First-principles data

Crystal; Symmetry; Case; Theory; Result
Ti2NbSe; P4/nmm; -; DFT-r2SCAN; formation enthalpy -0.64 eV per atom
Sr2Bi2CuTi3O12; C2; -; DFT-r2SCAN; "mass per unit volume 6.64 g/cm³; E_compound − E_competing phases 45 meV atom⁻¹; cohesive energy 5.60 eV per atom"
Sc7MoN8; P4/mmm; -; DFT-PBEsol; formation enthalpy -1.90 eV per atom
LiBe2InTe4; I-42m; -; DFT-HSE06; formation enthalpy -0.58 eV per atom
TlCuO; I4_1/a; temperature: 900, bands: hse06, carriers: electrons, doping: 19; phonons at Γ and the response to a field (r²SCAN+U); "ε_static as supplied to AMSET 12.7; effective polar optical phonon energy 18 meV"
Mg2HgZnTe4; I-4; -; r²SCAN+rVV10; "mass per unit volume 5.30 g/cm³; E_compound − E_competing phases 16 meV atom⁻¹; cohesive energy 2.68 eV per atom"
Tl2CuO4; I4_1/a; -; r²SCAN+U; "mass per unit volume 8.78 g/cm³; E_compound − E_competing phases 143 meV atom⁻¹"
Bi2TeS2; R3m; -; r²SCAN+rVV10; bulk elastic modulus 34 GPa